Within transition-state theory on r2SCAN+rVV10, bis(ethylcyclopentadienyl)ruthenium adsorbed on a full inhibitor layer of butanoic acid (bound by nPrCOOH → C4H7O2* + ½ H2; 6.1 per nm²), less one molecule per cell, on pristine Cu(111) (surface cell area 1.48 nm²) (remark: not checked against measurements; the inhibitors move aside, over an unknown barrier; with estimated vibrations) is found to have a log10(k_des/s⁻¹) for molecular desorption at 150 °C of 12.0.